DFT results

With r2SCAN, we obtain for a hafnium-for-indium substitution (HfIn) (site 2 of 3) in In$_{3}$GaAlSb$_{5}$ (space group R3m, no. 160) (1 in 12) (remark: doubtful) a substitutional energy of 1.1 eV.
Calculations on a sulfur-for-nitrogen substitution (SN) (site 4 of 5) in Sc$_{2}$In$_{2}$GaN$_{5}$ (space group Cm, no. 8) (1 in 15) with PW91 (remark: doubtful: it includes the strain energy of another functional's geometry) yield a substitutional energy of 1.3 eV.
Calculations on a nitrogen-for-oxygen substitution (NO) (site 1 of 9) in rhombohedral Ca$_{3}$SiO$_{5}$ (1 in 15) with optB88-vdW (remark: doubtful: it includes the strain energy of another functional's geometry) yield a substitutional energy of 5.6 eV.
With PET-OMat-S (machine-learned potential), we obtain for an yttrium-for-zirconium substitution (YZr) in ZrNbO$_{4}$ (space group P$\bar{4}$m2, no. 115) (1 in 4) a substitutional energy of -1.2 eV.
With PBEsol, we obtain for a zirconium-for-niobium substitution (ZrNb) in WC-type NbN (space group P$\bar{6}$m2, no. 187) (1 in 18) a substitutional energy of -0.3 eV.
Calculations on O substituting for N (site 4 of 8) in Si3Ge3N8 (space group Cc) (1 in 16) with PBEsol+D3 (remark: doubtful: it includes the strain energy of another functional's geometry) yield a substitutional energy of -0.2 eV.
Calculations on a lead-for-aluminum substitution (PbAl) in T2-MgAl$_{2}$C$_{2}$ (1 in 12) with PBE (remark: doubtful: it includes the strain energy of another functional's geometry) yield a substitutional energy of 5.4 eV.
With r2SCAN+D3(BJ), we obtain for an indium-for-germanium substitution (InGe) in MgGePb$_{2}$N$_{4}$ (space group I$\bar{4}$, no. 82) (1 in 4) (remark: doubtful: it includes the strain energy of another functional's geometry) a substitutional energy of 0.7 eV.
With PBE, we obtain for a phosphorus-for-antimony substitution (PSb) (site 2 of 2) in Ga$_{3}$AsSb$_{2}$ (space group P3m1, no. 156) (1 in 8) (remark: doubtful: it includes the strain energy of another functional's geometry) a substitutional energy of -0.3 eV.
With r2SCAN, we obtain for an arsenic-for-silicon substitution (AsSi) (next to 1 Si) in Ba$_{5}$Si$_{3}$ (space group P4/ncc, no. 130) (1 in 12) a substitutional energy of -1.6 eV.
Calculations on As substituting for Si in TiGeSi (space group F222) (1 in 12) with PBEsol yield a substitutional energy of -0.1 eV.
With PET-MAD-S 1.6 (machine-learned potential), we obtain for a germanium-for-phosphorus substitution (GeP) in In$_{4}$PAs$_{2}$Sb (space group P3m1, no. 156) (1 in 4) a substitutional energy of 1.0 eV.